DFT results

We ran PET-MAD-S 1.6 (machine-learned potential) on Al$_{3}$GaIn$_{3}$N$_{7}$ in No. 8 and found that its bulk modulus is 174 GPa.